Computed values

1. MFM capacitor of tetragonal (P4mm) PbZr₀.₅Ti₀.₅O₃ (001) with its Ni-terminated NiAl(001) top and bottom electrodes shorted, 16 cation planes thick, ending in (Zr,Ti)O2 below and PbO above, ordered alloy, CsCl-type NiAl strained to fit the film, abrupt single-domain model: r2SCAN+rVV10 (remark: not checked against measurements; carriers spilled into the film in r2SCAN+rVV10, so barriers and fields reflect a pinned band edge, not the interface) difference between the polarities in the two interfaces' mean electron barrier (polarized up minus down) 0.30 eV, voltage on the top electrode that makes both polarities equally stable (to first order) 0.48 V
2. OH-terminated α-cristobalite SiO₂(101) with 4.9 OH nm⁻² as single silanols, reaction O-AsCl2* + H2O → O-AsCl(OH)* + HCl (co-reactant's ligand exchange; following O-H* + AsCl3 → O-AsCl2* + HCl; the grafted As is bonded to one O of the surface), cell area 1.63 nm²: HSE06-D3(BJ)//r2SCAN+rVV10 with a ωB97M-V cluster correction (remark: not checked against measurements) adsorption energy before reaction (negative if bound) -0.77 eV, reaction energy (from the separated reactants to the separated products) 0.22 eV, reaction energy (from the separated reactants to the adsorbed products, before desorption) -0.14 eV, desorption energy of the gaseous product 0.36 eV
3. amorphous Si2N2O, reaction Si-N + H2S → Si-SH + H-N of one molecule with one Si-N bond, at one 1.72 Å bond picked for a low transition state, with the attacked Si bonded to 1 O and 3 N, and the leaving N to 3 Si at angles of 87° and 122° to the bond, in the product: r2SCAN+rVV10 (remark: a learned potential made the glass; the attacked bond doesn't fully break) distance from the attacked Si to the leaving N 1.86 Å, distance from the attacked Si to the molecule's S 2.28 Å, distance from the molecule's S to the transferred H 2.31 Å, distance from the leaving N to the transferred H 1.04 Å
4. grain boundary diffusion of Mn along the Σ5 (310)[001] symmetric tilt grain boundary in fcc Ir: r2SCAN (remark: this method missed its lab check) energy of the substitutional Mn above the most stable state of Mn there 0.00 eV, energy of the Mn interstitial or interstitialcy above the most stable state of Mn there 1.12 eV